Simulation summary

Formula; Symmetry; System; Theory; Remark; Result
amorphous In-Ga oxide (In:Ga = 2:1); -; O atom (bonded to 2 In and 2 Ga at 1.85 to 2.29 Å), defect-free, quenched sample 4; r²SCAN; "such values missed their lab check; a learned potential made the glass"; "¹⁷O quadrupolar coupling constant C_Q -2.44 MHz; asymmetry parameter of the nuclear quadrupole interaction 0.70"
m-ZrO₂(1̄11) (clean); -; "reaction ZnEt* → Zn* + Et* (further dissociation; following ZnEt2 → ZnEt* + Et*; the grafted Zn is bonded to one O of the surface), A = 1.33 nm² per surface cell"; transition-state theory on ωB97M-V//r2SCAN+rVV10; "not checked against measurements; the saddle may be that of another motion"; "base-10 logarithm of the barrier-crossing rate constant in s⁻¹ at 100 °C -17.2; base-10 logarithm of the barrier-crossing rate constant in s⁻¹ at 200 °C -11.0; base-10 logarithm of the barrier-crossing rate constant in s⁻¹ at 300 °C -7.0; base-10 logarithm of the barrier-crossing rate constant in s⁻¹ at 400 °C -4.2"
interstitial H near the interfaces of ZrO₂ over SiO₂ on Si(001); -; 0.7 Å on the SiO₂ side of interface 2, the first interface of SiO₂ with ZrO₂, bonds to 1 O (q = +1), to 2 Zr (q = -1); HISS; "one site in one model; shallow levels aren't counted; its depth differs with its charge"; "equilibrium charge state at E_F = E_VBM of Si 1 e; defect charge state with the Fermi level at the Si conduction band edge -1 e"
amorphous Al2O3 with 7.2 OH per nm²; -; "C atom (in a molecule with no bond to the surface; bonded to H, 2 C and Ru; one of 5 alike) of intact adsorbed (2,4-dimethylpentadienyl)(ethylcyclopentadienyl)ruthenium, coverage 0.90 per nm²"; r2SCAN+rVV10; "one small patch, and a learned potential made the glass; the surface is metastable, as it has a lower form"; "bond distance R(C–H) 1.08 Å; r(C-C) 1.43 Å; bond distance R(C–Ru) 2.20 Å; height above the topmost non-hydrogen atom of the adsorbate-free surface 2.9 Å"
the aqueous cleavage of the Si-O bond of Si(OH)3-OH by H3PO4; -; 1 further explicit water, etchant at 1 mol/L, an alternative to the lowest path found, associative path; ωB97M-V/C-PCM//B3LYP-D4; this method missed its lab check; overall free-energy barrier ΔG‡ (25 °C, largest climb from the reactants or any earlier minimum) 59.4 kJ/mol
amorphous SiO_x network with stoichiometry x = 1.5 (represented by Si₄₄O₆₆); -; reaction Si-Si + HCl → Si-Cl + H-Si of one molecule with one Si-Si bond, at one 2.38 Å bond picked for a low transition state, with the attacked Si bonded to 3 O and 1 Si, and the leaving Si to 2 O and 2 Si at angles of 108°, 108° and 115° to the bond, in the product; r2SCAN+rVV10; the glass is a bond-switching model; "partial charge of the attacked silicon from Bader analysis 3.21 e; Bader charge q(Si) of the leaving atom 2.47 e; partial charge (Bader) on the molecule's Cl -0.76 e; Bader effective charge of the H atom that undergoes transfer -0.67 e"
zinc blende GaSb; F4̄3m; Clᵢ diffusion, path: the lowest for long-range travel, charge -1; r²SCAN; not checked against measurements; diffusion energy barrier 0.98 eV
wurtzite AlN; P63mc; B on Al's site next to a vacancy of Al, charge -1, spin 1, about C1 symmetry, nucleus: Al with 4 N at 1.88 to 1.94 Å, 1.94 Å from the atom with the most spin; DD-PBE0 on HSE06 geometries; -; "²⁷Al C_Q 5.07 MHz; net unpaired spin inside the atomic Voronoi polyhedron 0.000 electrons"